{"compound": "SnGe₂(001) surface", "space_group": "No. 141", "system": "H-terminated 9.0 Å slab", "method": "DFT (LDA)", "γ (relative to bulk and molecular H₂) [J m⁻²]": 0.192}
{"compound": "germanium-III(100) surface", "system": "H-terminated 11.9 Å slab", "method": "PET-OMat-S (machine-learned potential)", "γ (relative to bulk and molecular H₂) [J m⁻²]": 0.324}
{"compound": "SnGe₄C(100) surface", "space_group": "No. 119", "system": "H-terminated 7.6 Å slab", "method": "DFT-HSE06", "remark": "doubtful: it includes the strain energy of another functional's geometry", "γ (relative to bulk and molecular H₂) [J m⁻²]": -0.317}
{"compound": "SnGe₅(010) surface", "space_group": "No. 11", "system": "H-terminated 6.2 Å slab", "method": "vdW-DF2", "remark": "doubtful: it includes the strain energy of another functional's geometry", "γ (relative to bulk and molecular H₂) [J m⁻²]": 0.448}
{"compound": "SiSn(110) surface", "space_group": "No. 58", "system": "H-terminated 9.8 Å slab", "method": "DFT-PBEsol", "γ (relative to bulk and molecular H₂) [J m⁻²]": 0.453}
{"compound": "GeSi₅(100) surface", "space_group": "No. 31", "system": "H-terminated 7.7 Å slab", "method": "PET-OMAD-S (machine-learned potential)", "γ (relative to bulk and molecular H₂) [J m⁻²]": 0.167}
{"compound": "Ge₅Si(100) surface", "space_group": "No. 11", "system": "H-terminated 13.8 Å slab", "method": "DFT-PBEsol", "γ (relative to bulk and molecular H₂) [J m⁻²]": 0.441}